Computed values

Within SevenNet-0 (machine-learned potential), TiNbNi (space group I4mm, no. 107) is found to have a C44 of 17.11 GPa, a VRH Poisson's ratio of 0.436, a longitudinal wave speed cL in a polycrystal of 5.132 km/s, a shear sound speed (polycrystalline) of 1.723 km/s and a Debye temperature from elastic wave velocities of 236.5 K.

ZrPtRuZn (space group F-43m, no. 216) was studied in r2SCAN, where its formation energy from the elements equals -0.7 eV atom⁻¹.

trirutile zinc tantalate (under uniaxial strain of +3% in the [001] direction, other dimensions fixed) was studied in PBEsol, where its εs equals 53. When unstrained ZnTa2O6 (Pbcn) is measured, the static permittivity is 38 (ceramic, at microwave frequency).

CaPtWO6 (space group P312, no. 149) was studied in r2SCAN0+SOC, where its atomic volume equals 13 Å³ per atom.